DFT (LDA) run on AlB6N6Sb (space group Fmm2) finished: electronic DOS in a window of about ±0.4 eV centered on the Fermi energy = 0.102 states/eV per atom
DFT-PBE run on KFe2S6 (space group Fd-3m), at 8 GPa (remark: not the ground state) finished: electronic DOS in a window of about ±0.4 eV centered on the Fermi energy = 0.753 states/eV per atom, spin polarization near the Fermi level = -25.26 %, maximum atom-resolved spin moment = 1.277 μ_B